HSE06 predicts that AgMg2GaS4 (space group I-42m) has a formation energy from the elements of -1.11 eV/atom.
r2SCAN predicts that a neutral N vacancy in KPtN (space group P42/mmc) (N-rich) has a defect formation enthalpy ΔHf of 2.85 eV.
r2SCAN gives GdIr2Ga2 (space group P4/nmm) a shear elastic modulus of 36 GPa and a Young's modulus of elasticity of 99 GPa.
a search for surface states (r2SCAN) predicts that Cu2BeSnS4 (space group #121) has a theoretical extension of empty surface states into the gap from the conduction band edge of 0.00 eV, a theoretical extent of occupied surface states into the band gap of 0.00 eV and a theoretical combined extension of occupied and unoccupied surface states into the gap of 0.00 eV.
r2SCAN predicts that LaMgAg(21-31) surface (space group #189) has a surface energy of 0.93 J/m².
r2SCAN predicts that W15CoB16(113) surface (space group #5) (non-spin-polarized) has a surface energy of 2.40 J/m².
r2SCAN+DMFT at 600 K with a fixed double counting, paramagnetic predicts that alpha-dicobalt silicide (double counting: fixed, kelvin: 600) has a paramagnetic DMFT band gap of 0.0 eV and a largest screened local moment along one axis from paramagnetic DMFT of 0.24 μB. In experiments on Co2Si (Pnma), the band gap is 0 eV (metallic, no gap).
r2SCAN+rVV10 gives K2Se2 (dipotassium diselenide) (space group #189) a formation energy from the elements of -1.11 eV/atom.